Relaxed structures from a DFT study of interstitial H near the interface of HfSiO4 on Si(001)

They can include metastable forms and reference structures, such as a clean host or a free molecule. Learned potentials proposed many of the starting structures, and made any amorphous part.

A periodic cell (H5Hf19O88Si123, charge +1), relaxed in r2SCAN:
235
Lattice="10.8885 0 0 0 10.8885 0 -1.2979 0.0441 32.6726" pbc="T T T"
O 9.241 1.448 0.137
O 1.202 3.954 0.057
O 3.593 6.833 0.07
Si 0.249 5.242 0.442
Si 4.826 5.79 0.428
Si 5.627 10.265 0.437
Si 8.1 2.521 0.623
Si 7.432 8.669 0.61
Si 10.347 0.366 0.679
Si 2.279 2.901 0.734
Si 2.55 7.943 0.717
Si 9.326 4.202 1.717
Si 6.477 1.257 1.755
Si 6.451 6.894 1.782
Si 3.841 9.551 1.841
Si 3.842 4.168 1.891
Si 9.187 9.587 1.869
Si 1.039 1.433 2.033
Si 1.101 6.743 2.049
Si 5.188 2.704 3.137
Si 7.887 5.508 3.073
Si 2.463 0.016 3.215
Si 10.555 8.19 3.207
Si 7.852 0.043 3.265
Si 10.576 2.867 3.273
Si 5.122 8.172 3.264
Si 2.502 5.445 3.372
Si 6.56 4.106 4.481
Si 3.802 1.404 4.56
Si 9.22 1.445 4.583
Si 9.188 6.835 4.55
Si 1.075 9.544 4.552
Si 6.496 9.552 4.605
Si 1.075 4.12 4.67
Si 3.818 6.85 4.677
Si 5.141 0.044 5.942
Si 10.606 0.052 5.896
Si 7.874 2.788 5.937
Si 5.214 5.453 5.918
Si 10.57 5.506 5.946
Si 7.857 8.184 5.947
Si 2.437 2.727 5.963
Si 2.416 8.215 5.968
Si 1.064 1.375 7.316
Si 6.513 1.412 7.282
Si 3.814 4.122 7.268
Si 9.234 4.131 7.32
Si 6.527 6.814 7.329
Si 1.046 6.855 7.304
Si 3.783 9.578 7.321
Si 9.242 9.573 7.258
Si 7.877 0.033 8.621
Si 5.172 2.788 8.631
Si 2.434 5.479 8.618
Si -0.31 8.218 8.643
Si 2.423 0.034 8.69
Si -0.294 2.754 8.669
Si 7.885 5.474 8.706
Si 5.146 8.194 8.664
Si 9.207 1.383 10.01
Si 3.802 1.456 9.976
Si 1.094 4.131 10.003
Si 3.779 6.819 10.013
Si 9.24 6.87 10.034
Si 1.042 9.55 10.028
Si 6.534 9.557 10.008
Si 6.506 4.107 10.054
Si 5.199 0.119 11.303
Si -0.329 0.02 11.366
Si 7.843 2.707 11.407
Si 2.481 2.803 11.37
Si -0.267 5.5 11.353
Si 5.127 5.475 11.399
Si 2.372 8.128 11.378
Si 7.88 8.214 11.416
Si 3.615 9.773 12.475
Si 1.073 1.416 12.614
Si 9.244 4.119 12.65
Si 6.534 6.792 12.748
Si 6.479 1.37 12.847
Si 3.824 4.126 12.821
Si 1.048 6.8 12.826
Si 9.231 9.568 12.795
H 4.734 9.155 13.436
Si -0.241 2.778 13.93
Si 2.385 0.097 14.025
Si 7.871 5.379 14.055
Si 5.151 2.761 14.24
Si 2.455 5.465 14.195
Si -0.331 8.176 14.159
Si 7.853 10.873 14.202
Si 5.37 8.049 14.377
Si 9.313 1.46 15.289
Si 1.06 4.028 15.43
Si 9.106 6.808 15.434
Si 1.139 9.555 15.397
Si 3.687 1.385 15.508
Si 6.608 4.069 15.591
Si 3.799 6.836 15.606
Si 6.614 9.524 15.774
Si -0.143 0.188 16.597
Si -0.482 5.299 16.604
Si 5.636 5.875 16.73
Si 8.367 2.963 16.814
Si 2.72 8.55 16.847
Si 4.908 10.79 16.837
Si 2.015 2.429 16.898
Si 7.372 7.532 16.922
O 0.898 1.259 17.34
O 9.365 4.205 17.258
O 3.859 9.638 17.495
H 9.967 10.331 17.615
O 0.332 6.192 17.68
O 5.352 0.821 18.119
O 8.217 2.026 18.105
H 5.264 5.559 18.131
O 2.043 8.249 18.296
O 2.369 2.962 18.378
O 7.65 7.497 18.525
Hf 0.578 7.168 19.338
O 3.149 0.636 19.626
Si 4.782 0.998 19.622
O -0.307 0.442 19.846
O 9.908 8.565 19.787
Hf 8.842 1.71 19.977
Hf 1.523 2.102 20.024
O 9.823 5.881 20.026
Hf 3.189 9.425 19.971
O 4.157 7.736 20.059
O 5.091 2.446 20.238
O -0.107 3.26 20.168
O 7.507 0.379 20.31
O 4.351 5.047 20.253
O 1.962 6.248 20.313
O 8.327 3.632 20.444
Hf 8.247 7.278 20.41
O 1.262 9.192 20.392
Si -0.236 9.838 20.533
O 5.198 10.537 20.489
Si 9.714 4.383 20.739
Si 3.533 6.375 20.727
Si 4.256 3.626 21.024
O 2.711 3.184 21.108
O 7.597 8.984 21.293
Si 6.621 10.36 21.462
O 7.046 6.219 21.678
O 1.391 0.948 21.901
O 9.332 1.661 22.111
O 3.171 9.766 22.081
O -0.64 9.911 22.091
O 9.944 4.725 22.315
O 3.635 6.593 22.304
O 9.299 7.357 22.363
O 4.911 3.885 22.515
O 5.734 9.243 22.624
Si 2.668 0.305 22.745
O 6.914 0.575 22.664
O 3.838 1.361 22.925
Si 8.023 1.671 23.134
Si 9.662 6.032 23.244
Hf 7.348 8.005 23.227
Hf -0.184 0.395 23.341
O 7.352 3.118 23.38
Hf 6.558 5.033 23.36
Hf 4.141 8.185 23.362
O 5.738 6.966 23.93
O 2.088 7.996 24.036
O 8.251 5.912 24.079
O 1.85 10.912 24.127
Hf 4.564 2.688 24.221
O 0.052 6.182 24.192
O 8.91 1.001 24.361
O 7.834 9.157 24.675
Si 1.35 6.819 24.895
O 5.671 1.308 25.026
O -0.235 10.021 24.97
O 5.617 4.383 25.177
O 2.452 5.666 25.216
O 3.976 9.226 25.18
O 2.999 3.112 25.342
Hf 1.748 9.432 25.749
Hf 8.863 10.329 25.818
Si 2.522 4.394 26.217
O 0.968 7.677 26.215
Si 5.91 1.105 26.591
Si 4.535 9.277 26.705
O 7.448 0.692 26.924
O 1.06 4.292 26.935
O -1.054 1.184 26.952
O 5.659 8.172 27.074
O 5.065 10.738 27.101
Hf 5.708 4.431 27.231
O 1.2 10.628 27.238
O 5.622 2.502 27.311
O 8.975 9.172 27.414
O 3.582 4.615 27.454
O 3.161 9.105 27.531
O 7.624 4.729 27.741
Si 0.208 0.788 27.826
O 1.135 2.028 28.394
Si 5.8 7.66 28.634
Hf 8.405 1.114 28.687
O 5.183 6.155 28.65
Hf 0.597 4.107 28.783
O 9.567 3.22 28.891
Si 8.468 8.901 28.916
Si 8.647 4.614 28.991
O 7.382 7.687 29.016
O 3.541 0.857 29.058
O -0.922 5.625 29.06
O -0.593 0.321 29.192
O 5.252 3.822 29.54
O 7.838 10.281 29.47
Si 2.314 1.708 29.576
O 1.62 5.729 29.639
O 4.903 8.579 29.595
Hf 3.674 5.057 29.699
Hf 3.345 9.791 29.664
O 7.171 2.088 29.794
O -1.086 8.525 29.826
O 2.407 3.32 29.897
O 1.614 8.783 29.927
O 7.723 4.567 30.335
Si 6.546 3.417 30.43
Hf 0.179 7.032 30.39
O 1.58 0.679 30.606
Hf 0.196 10.114 30.739
O 3.98 5.399 31.589
O 3.848 10.28 31.562
O -0.952 6.119 31.717
H 6.56 8.308 31.915
O 6.103 3.212 31.964
O -1.044 10.809 32.043
O 0.399 8.441 32.06
H 1.688 2.238 32.321

A periodic cell (H5Hf19O88Si123, charge +1), relaxed in r2SCAN:
235
Lattice="10.8885 0 0 0 10.8885 0 -1.2979 0.0441 32.6726" pbc="T T T"
O 9.235 1.437 0.131
O 1.198 3.945 0.05
O 3.587 6.823 0.065
Si 0.245 5.233 0.441
Si 4.822 5.781 0.427
Si 5.625 10.256 0.437
Si 8.095 2.51 0.62
Si 7.428 8.658 0.607
Si 10.342 0.357 0.674
Si 2.274 2.892 0.728
Si 2.546 7.934 0.714
Si 9.322 4.191 1.714
Si 6.475 1.247 1.754
Si 6.447 6.882 1.779
Si 3.838 9.538 1.84
Si 3.838 4.156 1.887
Si 9.184 9.576 1.865
Si 1.036 1.422 2.027
Si 1.099 6.733 2.047
Si 5.184 2.693 3.134
Si 7.883 5.496 3.069
Si 2.46 0.005 3.21
Si 10.552 8.18 3.203
Si 7.852 0.032 3.263
Si 10.573 2.854 3.269
Si 5.119 8.157 3.263
Si 2.5 5.433 3.368
Si 6.558 4.094 4.478
Si 9.184 6.824 4.545
Si 1.075 9.532 4.548
Si 3.799 1.391 4.556
Si 9.221 1.433 4.582
Si 6.493 9.538 4.599
Si 1.073 4.107 4.665
Si 3.817 6.833 4.678
Si 5.139 0.028 5.935
Si 10.608 0.039 5.896
Si 7.872 2.776 5.933
Si 5.211 5.433 5.921
Si 10.567 5.494 5.937
Si 7.853 8.173 5.941
Si 2.435 2.713 5.96
Si 2.416 8.203 5.964
Si 1.068 1.361 7.317
Si 6.513 1.394 7.273
Si 3.815 4.095 7.274
Si 9.234 4.12 7.314
Si 1.044 6.841 7.295
Si 6.524 6.802 7.325
Si 3.782 9.565 7.318
Si 9.239 9.559 7.25
Si 7.879 0.023 8.615
Si 5.163 2.742 8.636
Si 2.43 5.464 8.608
Si -0.312 8.206 8.632
Si 2.426 0.019 8.695
Si -0.292 2.744 8.664
Si 7.884 5.461 8.699
Si 5.145 8.182 8.663
Si 3.82 1.403 10.011
Si 9.209 1.374 10.006
Si 1.098 4.115 9.999
Si 6.505 4.077 10.03
Si 3.76 6.815 10.003
Si 9.246 6.857 10.024
Si 1.035 9.533 10.016
Si 6.536 9.554 10.002
Si -0.265 5.489 11.346
Si 5.191 0.042 11.36
Si 7.843 2.699 11.402
Si 2.488 2.781 11.361
Si 5.116 5.443 11.353
Si 2.372 8.146 11.369
Si 7.884 8.209 11.394
Si -0.323 10.901 11.358
Si 1.103 1.384 12.613
Si 9.242 4.118 12.644
Si 3.758 9.578 12.629
Si 6.516 6.778 12.689
Si 6.476 1.365 12.842
Si 3.822 4.119 12.809
Si 1.054 6.798 12.804
Si 9.238 9.558 12.787
Si -0.216 2.777 13.907
Si 4.924 8.011 13.893
Si 2.431 0.045 13.998
Si 7.853 5.395 14.039
Si -0.316 8.175 14.15
Si 7.902 0.032 14.19
Si 5.152 2.766 14.235
Si 2.442 5.453 14.185
H 5.781 9.042 14.828
Si 9.342 1.498 15.294
Si 1.05 4.029 15.431
Si 9.099 6.822 15.412
Si 1.14 9.572 15.391
Si 3.675 1.39 15.484
Si 6.602 4.09 15.587
Si 3.794 6.848 15.577
Si 6.762 9.7 15.92
Si -0.136 0.202 16.598
Si -0.492 5.316 16.594
Si 5.623 5.916 16.697
Si 8.363 2.988 16.813
Si 2.729 8.576 16.828
Si 2.017 2.434 16.899
Si 7.371 7.54 16.907
Si 4.908 10.862 16.859
O 9.357 4.23 17.266
O 0.909 1.259 17.357
O 3.895 9.654 17.462
H 9.959 10.345 17.607
O 0.326 6.224 17.656
O 5.328 0.89 18.143
O 8.212 2.035 18.094
H 5.245 5.602 18.098
O 2.07 8.271 18.287
O 2.377 2.97 18.378
O 7.654 7.504 18.509
Hf 0.581 7.192 19.318
O 3.138 0.647 19.641
Si 4.765 1.024 19.65
O -0.314 0.456 19.843
O 9.903 8.579 19.775
Hf 8.836 1.724 19.972
Hf 1.515 2.115 20.02
O 9.827 5.896 20.012
Hf 3.189 9.435 19.977
O 4.163 7.751 20.066
O -0.115 3.272 20.153
O 7.502 0.388 20.301
O 5.081 2.463 20.277
O 4.344 5.061 20.258
O 1.96 6.27 20.294
O 8.323 3.648 20.431
Hf 8.245 7.285 20.4
O 1.257 9.205 20.379
Si -0.242 9.85 20.527
O 5.192 10.55 20.488
Si 9.71 4.398 20.725
Si 3.527 6.391 20.725
Si 4.238 3.647 21.04
O 2.693 3.204 21.111
O 7.592 8.991 21.281
Si 6.619 10.367 21.456
O 7.044 6.227 21.669
O 1.384 0.961 21.901
O 9.325 1.672 22.104
O 3.163 9.779 22.081
O -0.643 9.92 22.085
O 9.941 4.737 22.302
O 3.616 6.606 22.302
O 9.295 7.367 22.352
O 4.89 3.91 22.53
O 5.73 9.251 22.616
Si 2.661 0.319 22.745
O 6.911 0.581 22.658
O 3.832 1.375 22.924
Si 8.017 1.68 23.128
Si 9.659 6.042 23.233
Hf 7.344 8.012 23.217
Hf -0.189 0.403 23.339
O 7.343 3.125 23.37
Hf 6.553 5.042 23.359
Hf 4.136 8.195 23.359
O 5.733 6.974 23.921
O 2.084 8.004 24.034
O 1.845 0.034 24.126
O 8.249 5.923 24.069
Hf 4.559 2.698 24.228
O 0.048 6.19 24.182
O 8.905 1.01 24.356
O 7.832 9.164 24.665
Si 1.344 6.826 24.89
O 5.669 1.313 25.021
O -0.241 10.028 24.965
O 5.617 4.39 25.178
O 2.443 5.671 25.215
O 3.974 9.232 25.176
O 2.992 3.117 25.346
Hf 1.745 9.437 25.748
Hf 8.858 10.335 25.815
Si 2.514 4.4 26.219
O 0.959 7.683 26.21
Si 5.905 1.107 26.587
Si 4.531 9.279 26.703
O 7.443 0.697 26.921
O -1.058 1.184 26.95
O 1.052 4.295 26.936
O 5.654 8.171 27.07
O 5.062 10.739 27.096
Hf 5.703 4.433 27.235
O 1.193 10.627 27.237
O 5.611 2.505 27.305
O 8.97 9.174 27.407
O 3.576 4.621 27.454
O 3.156 9.107 27.525
O 7.62 4.726 27.742
Si 0.203 0.788 27.826
O 1.13 2.028 28.391
Si 5.795 7.661 28.631
Hf 8.401 1.113 28.686
O 5.179 6.156 28.651
Hf 0.592 4.104 28.784
O 9.561 3.216 28.892
Si 8.465 8.9 28.91
Si 8.641 4.611 28.993
O 7.378 7.686 29.01
O 3.54 0.858 29.055
O -0.928 5.622 29.06
O -0.598 0.32 29.19
O 5.247 3.822 29.537
O 7.833 10.279 29.466
Si 2.312 1.707 29.572
O 1.614 5.727 29.64
O 4.9 8.583 29.589
Hf 3.668 5.057 29.7
Hf 3.341 9.793 29.665
O 7.162 2.085 29.788
O -1.09 8.522 29.82
O 2.404 3.318 29.895
O 1.611 8.78 29.925
O 7.717 4.562 30.336
Si 6.539 3.413 30.429
Hf 0.173 7.028 30.392
O 1.579 0.673 30.598
Hf 0.193 10.109 30.735
O 3.978 5.393 31.588
O 3.843 10.276 31.562
O -0.959 6.112 31.716
H 6.552 8.298 31.911
O 6.096 3.203 31.961
O -1.048 10.802 32.037
O 0.395 8.435 32.057
H 1.682 2.229 32.313

A periodic cell (H5Hf19O88Si123, charge -1), relaxed in r2SCAN:
235
Lattice="10.8885 0 0 0 10.8885 0 -1.2979 0.0441 32.6726" pbc="T T T"
O 9.253 1.426 0.128
O 1.208 3.937 0.052
O 3.596 6.813 0.06
Si 0.257 5.227 0.441
Si 4.832 5.772 0.42
Si 5.631 10.244 0.424
Si 8.113 2.499 0.621
Si 7.437 8.648 0.607
Si 10.358 0.344 0.675
Si 2.283 2.884 0.734
Si 2.556 7.925 0.711
Si 6.485 1.236 1.749
Si 9.334 4.182 1.72
Si 6.456 6.871 1.779
Si 3.849 9.529 1.837
Si 3.85 4.149 1.887
Si 9.194 9.567 1.866
Si 1.046 1.412 2.032
Si 1.109 6.727 2.046
Si 5.194 2.682 3.137
Si 7.891 5.486 3.076
Si 10.56 8.17 3.21
Si 2.47 10.883 3.216
Si 7.858 0.021 3.264
Si 10.583 2.844 3.278
Si 5.129 8.148 3.266
Si 2.509 5.425 3.37
Si 6.564 4.083 4.486
Si 3.807 1.382 4.565
Si 9.225 1.421 4.588
Si 9.192 6.815 4.554
Si 1.081 9.523 4.557
Si 6.502 9.529 4.608
Si 1.083 4.099 4.673
Si 3.826 6.824 4.683
Si 5.144 0.017 5.947
Si 10.612 0.029 5.908
Si 7.877 2.764 5.942
Si 5.217 5.424 5.933
Si 10.576 5.485 5.949
Si 2.443 2.706 5.973
Si 2.425 8.193 5.972
Si 7.863 8.164 5.956
Si 1.072 1.352 7.33
Si 6.515 1.386 7.287
Si 3.821 4.089 7.293
Si 9.238 4.11 7.323
Si 1.054 6.834 7.307
Si 6.529 6.794 7.34
Si 9.248 9.548 7.273
Si 3.786 9.554 7.333
Si 2.439 5.464 8.63
Si 7.873 10.897 8.632
Si -0.291 2.735 8.678
Si 5.167 2.734 8.658
Si 7.89 5.45 8.713
Si -0.289 8.199 8.656
Si 5.146 8.17 8.684
Si 2.428 10.898 8.71
Si 3.821 1.389 10.029
Si 9.204 1.363 10.016
Si 1.102 4.111 10.012
Si 3.763 6.811 10.04
Si 9.257 6.847 10.033
Si 6.53 9.543 10.029
Si 6.503 4.079 10.053
Si 1.06 9.52 10.056
Si 5.166 0.018 11.392
Si 7.836 2.688 11.413
Si 2.487 2.775 11.373
Si -0.253 5.487 11.365
Si 5.134 5.454 11.392
Si 2.418 8.164 11.436
Si 7.887 8.181 11.402
Si -0.33 10.889 11.367
Si 1.097 1.371 12.615
Si 9.242 4.106 12.644
Si 6.497 6.815 12.734
Si 6.474 1.342 12.848
Si 3.823 4.11 12.821
Si 1.065 6.802 12.83
Si 3.818 9.546 12.75
Si 9.218 9.552 12.791
Si -0.238 2.75 13.907
Si 2.399 0.036 14.02
Si 7.845 5.387 14.019
Si 5.179 8.203 14.133
Si 5.132 2.729 14.248
Si 2.476 5.469 14.204
Si -0.335 8.181 14.164
Si 7.834 10.849 14.213
Si 9.301 1.454 15.276
Si 1.037 4.04 15.396
Si 9.066 6.82 15.406
Si 1.121 9.551 15.429
Si 3.638 1.372 15.52
Si 6.597 4.066 15.562
Si 3.855 6.864 15.553
H 3.769 9.539 15.695
Si 6.491 9.486 15.683
Si -0.157 0.201 16.593
Si -0.509 5.315 16.557
Si 5.619 5.859 16.703
Si 8.356 2.977 16.776
Si 2.895 8.675 16.76
Si 4.844 10.757 16.85
Si 1.99 2.456 16.87
Si 7.31 7.542 16.872
O 9.358 4.214 17.231
O 0.881 1.281 17.351
O 0.311 6.199 17.642
H 9.934 10.381 17.625
O 3.951 9.667 17.831
O 5.343 0.898 18.081
O 8.212 2.065 18.093
H 5.268 5.494 18.099
O 2.135 8.248 18.234
O 2.351 3.002 18.353
O 7.642 7.545 18.484
Hf 0.64 7.242 19.23
Si 4.784 1.043 19.584
O 3.15 0.698 19.663
O 9.932 8.597 19.746
O -0.296 0.494 19.836
Hf 3.226 9.433 19.844
Hf 8.854 1.766 19.943
Hf 1.524 2.119 19.973
O 9.825 5.922 19.987
O -0.118 3.286 20.135
O 5.096 2.485 20.23
O 4.161 7.759 20.204
O 7.541 0.417 20.297
O 4.322 5.083 20.265
O 1.93 6.286 20.305
Hf 8.277 7.319 20.335
O 1.288 9.263 20.31
O 8.329 3.676 20.446
Si -0.21 9.876 20.487
O 5.219 10.582 20.454
Si 9.725 4.431 20.7
Si 3.484 6.386 20.771
Si 4.238 3.647 21.003
O 2.697 3.204 21.092
O 7.606 9.013 21.249
Si 6.631 10.392 21.413
O 7.068 6.248 21.642
O 1.382 0.987 21.907
O 9.34 1.691 22.113
O 3.174 9.796 22.077
O -0.612 9.93 22.052
O 9.971 4.765 22.279
O 9.301 7.395 22.349
O 3.553 6.546 22.363
O 4.907 3.91 22.495
O 6.919 0.585 22.642
O 5.742 9.264 22.585
Si 2.668 0.326 22.72
O 3.834 1.389 22.928
Si 8.017 1.687 23.115
Si 9.665 6.061 23.21
Hf 7.339 8.03 23.163
Hf -0.182 0.421 23.298
Hf 6.561 5.076 23.293
Hf 4.11 8.217 23.275
O 7.318 3.12 23.37
O 5.734 6.979 23.858
O 8.256 5.909 24.045
O 2.062 8.024 24.017
O 1.854 0.046 24.115
Hf 4.607 2.705 24.182
O 0.042 6.196 24.187
O 8.897 1.008 24.35
O 7.837 9.143 24.658
Si 1.34 6.839 24.878
O -0.232 10.036 24.947
O 5.697 1.315 25.005
O 3.981 9.204 25.144
O 5.64 4.413 25.17
O 2.445 5.691 25.217
O 3.04 3.139 25.317
Hf 1.743 9.45 25.703
Hf 8.862 10.329 25.774
Si 2.542 4.406 26.194
O 0.963 7.697 26.201
Si 5.917 1.105 26.567
Si 4.539 9.267 26.666
O 7.451 0.687 26.917
O -1.047 1.188 26.947
O 1.083 4.277 26.924
O 5.666 8.167 27.052
O 5.069 10.732 27.061
Hf 5.722 4.43 27.19
O 1.214 10.626 27.226
O 5.627 2.5 27.297
O 3.597 4.624 27.442
O 8.989 9.19 27.398
O 3.178 9.103 27.514
O 7.64 4.718 27.727
Si 0.216 0.778 27.812
O 1.141 2.018 28.388
O 5.205 6.148 28.639
Si 5.813 7.656 28.609
Hf 8.416 1.099 28.667
Hf 0.612 4.098 28.767
O 9.581 3.212 28.882
Si 8.484 8.9 28.893
O 3.551 0.849 29.049
Si 8.657 4.603 28.977
O -0.913 5.616 29.047
O 7.397 7.684 28.987
O -0.581 0.307 29.18
O 5.258 3.808 29.547
O 7.849 10.271 29.466
Si 2.322 1.699 29.565
O 1.63 5.719 29.63
O 4.921 8.571 29.578
Hf 3.357 9.776 29.636
Hf 3.695 5.048 29.681
O 7.186 2.079 29.778
O -1.075 8.512 29.81
O 2.419 3.311 29.883
O 1.626 8.773 29.913
O 7.734 4.557 30.322
Si 6.56 3.404 30.422
Hf 0.187 7.017 30.382
O 1.588 0.672 30.596
Hf 0.208 10.102 30.728
O 3.854 10.258 31.545
O 3.985 5.391 31.576
O -0.94 6.1 31.709
H 6.564 8.286 31.912
O 6.125 3.194 31.957
O 0.412 8.425 32.046
O -1.031 10.79 32.035
H 1.687 2.223 32.316

A periodic cell (H5Hf19O88Si123, net moment 1 μB), relaxed in r2SCAN:
235
Lattice="10.8885 0 0 0 10.8885 0 -1.2979 0.0441 32.6726" pbc="T T T"
O 1.223 3.958 0.045
O 9.257 1.452 0.128
O 3.608 6.835 0.057
Si 0.264 5.24 0.443
Si 4.842 5.792 0.421
Si 5.643 10.267 0.427
Si 8.115 2.522 0.623
Si 7.454 8.678 0.593
Si 10.361 0.37 0.677
Si 2.299 2.905 0.726
Si 2.566 7.942 0.713
Si 9.344 4.202 1.718
Si 6.494 1.258 1.752
Si 6.477 6.9 1.761
Si 3.86 9.549 1.835
Si 3.861 4.17 1.886
Si 9.204 9.59 1.866
Si 1.06 1.435 2.022
Si 1.12 6.742 2.047
Si 5.206 2.708 3.135
Si 7.907 5.519 3.064
Si 2.485 0.021 3.208
Si 10.575 8.194 3.204
Si 7.872 0.046 3.263
Si 10.6 2.866 3.271
Si 5.153 8.171 3.253
Si 2.523 5.446 3.37
Si 6.58 4.12 4.468
Si 9.209 6.84 4.548
Si 1.099 9.548 4.546
Si 3.82 1.406 4.561
Si 9.243 1.447 4.58
Si 6.518 9.554 4.604
Si 1.097 4.12 4.671
Si 3.853 6.847 4.666
Si 5.164 0.049 5.941
Si 10.629 0.052 5.897
Si 7.898 2.81 5.915
Si 5.232 5.446 5.926
Si 10.596 5.513 5.942
Si 2.461 8.222 5.944
Si 7.88 8.189 5.947
Si 2.457 2.727 5.971
Si 1.086 1.372 7.326
Si 6.535 1.446 7.257
Si 3.835 4.111 7.29
Si 9.253 4.139 7.315
Si 6.545 6.818 7.328
Si 1.102 6.86 7.275
Si 3.807 9.579 7.322
Si 9.267 9.573 7.261
Si 7.897 0.071 8.586
Si 2.455 5.483 8.625
Si -0.24 8.224 8.614
Si 2.448 0.027 8.703
Si -0.279 2.76 8.669
Si 5.184 2.765 8.656
Si 7.896 5.472 8.706
Si 5.162 8.187 8.673
Si 3.837 1.408 10.024
Si 9.22 1.39 10.011
Si 1.109 4.128 10.011
Si 3.777 6.832 10.036
Si 9.328 6.853 9.965
Si 1.078 9.539 10.046
Si 6.541 9.623 9.951
Si 6.52 4.104 10.063
Si 8.162 8.468 11.127
Si -0.294 0.037 11.359
Si 5.184 0.033 11.381
Si 7.845 2.7 11.411
Si 2.49 2.781 11.367
Si 5.086 5.425 11.396
Si -0.259 5.49 11.369
Si 2.417 8.167 11.424
H 7.214 7.526 12.114
Si 1.111 1.395 12.622
Si 9.228 4.118 12.658
Si 3.826 9.547 12.715
Si 6.481 1.352 12.845
Si 3.798 4.096 12.836
Si 1.062 6.804 12.822
Si 9.283 9.619 12.807
Si 6.252 6.606 13.019
Si -0.244 2.752 13.92
Si 2.427 0.035 13.995
Si 7.836 5.326 14.117
Si 5.137 2.724 14.249
Si 2.441 5.464 14.213
Si -0.338 8.161 14.162
Si 5.087 8.239 14.217
Si 7.83 10.854 14.212
Si 9.303 1.443 15.289
Si 1.027 4.025 15.427
Si 9.065 6.815 15.438
Si 1.134 9.56 15.395
Si 3.648 1.359 15.512
Si 6.571 4.021 15.637
Si 3.794 6.843 15.611
Si 6.505 9.481 15.7
Si -0.15 0.185 16.603
Si -0.522 5.292 16.597
Si 5.596 5.855 16.74
Si 8.348 2.94 16.818
Si 2.691 8.521 16.847
Si 4.873 10.771 16.837
Si 1.993 2.43 16.892
Si 7.298 7.526 16.896
O 9.334 4.195 17.264
O 0.879 1.26 17.374
O 3.825 9.621 17.537
H 9.961 10.324 17.62
O 0.3 6.175 17.684
O 5.333 0.803 18.121
O 8.227 1.999 18.113
H 5.243 5.514 18.14
O 2.008 8.246 18.312
O 2.355 2.966 18.376
O 7.609 7.522 18.509
Hf 0.548 7.152 19.333
O 3.126 0.629 19.631
Si 4.76 0.985 19.618
O 9.886 8.556 19.788
O -0.321 0.432 19.855
Hf 3.156 9.407 19.913
Hf 8.829 1.701 19.977
Hf 1.496 2.087 19.992
O 9.783 5.871 20.018
O 4.123 7.723 20.079
O 5.067 2.435 20.237
O -0.136 3.25 20.16
O 7.494 0.37 20.315
O 4.316 5.036 20.258
O 1.925 6.231 20.32
Hf 8.214 7.28 20.376
O 1.243 9.182 20.406
O 8.299 3.618 20.455
Si -0.253 9.826 20.537
O 5.18 10.528 20.487
Si 9.686 4.374 20.732
Si 3.494 6.36 20.734
Si 4.222 3.609 21.016
O 2.681 3.161 21.101
O 7.573 8.975 21.285
Si 6.6 10.353 21.455
O 7.022 6.213 21.665
O 1.368 0.939 21.902
O 9.319 1.657 22.123
O 3.156 9.755 22.07
O -0.666 9.902 22.094
O 9.93 4.719 22.307
O 3.6 6.571 22.314
O 9.274 7.35 22.355
O 4.884 3.873 22.507
O 5.718 9.238 22.622
Si 2.65 0.289 22.73
O 6.897 0.563 22.665
O 3.819 1.347 22.927
Si 8.002 1.662 23.135
Si 9.64 6.026 23.232
Hf 7.328 7.995 23.21
Hf -0.199 0.391 23.332
Hf 6.532 5.032 23.336
Hf 4.112 8.184 23.335
O 7.319 3.104 23.379
O 5.716 6.956 23.91
O 2.061 7.991 24.028
O 8.229 5.895 24.066
O 1.837 10.897 24.119
Hf 4.561 2.673 24.206
O 0.026 6.176 24.189
O 8.887 0.991 24.365
O 7.824 9.134 24.673
Si 1.327 6.812 24.886
O 5.667 1.297 25.022
O -0.248 10.014 24.969
O 5.605 4.377 25.172
O 2.432 5.659 25.206
O 3.962 9.207 25.169
O 2.996 3.106 25.332
Hf 1.733 9.424 25.736
Hf 8.848 10.316 25.807
Si 2.518 4.387 26.206
O 0.953 7.668 26.21
Si 5.901 1.093 26.586
Si 4.523 9.263 26.692
O 7.437 0.678 26.927
O -1.062 1.177 26.95
O 1.058 4.28 26.93
O 5.653 8.164 27.064
O 5.053 10.725 27.088
Hf 5.704 4.42 27.215
O 1.198 10.625 27.228
O 5.615 2.491 27.307
O 3.58 4.611 27.442
O 8.974 9.168 27.412
O 3.154 9.093 27.524
O 7.623 4.718 27.729
Si 0.203 0.779 27.819
O 1.128 2.02 28.39
O 5.184 6.145 28.64
Si 5.798 7.652 28.623
Hf 8.403 1.102 28.682
Hf 0.596 4.1 28.777
O 9.565 3.213 28.884
Si 8.468 8.893 28.913
O 3.538 0.852 29.047
Si 8.645 4.608 28.979
O 7.38 7.679 29.006
O -0.924 5.619 29.05
O -0.594 0.31 29.186
O 5.249 3.812 29.538
O 7.836 10.271 29.471
Si 2.312 1.701 29.567
O 1.619 5.722 29.633
O 4.903 8.569 29.585
Hf 3.676 5.05 29.692
Hf 3.348 9.786 29.657
O 7.172 2.083 29.787
O -1.087 8.516 29.823
O 2.407 3.313 29.886
O 1.617 8.777 29.92
O 7.721 4.564 30.322
Si 6.548 3.412 30.426
Hf 0.182 7.026 30.389
O 1.582 0.673 30.599
Hf 0.198 10.107 30.736
O 3.986 5.398 31.577
O 3.858 10.28 31.55
O -0.948 6.115 31.712
H 6.587 8.329 31.896
O 6.114 3.211 31.961
O -1.038 10.807 32.035
O 0.408 8.436 32.054
H 1.707 2.246 32.309
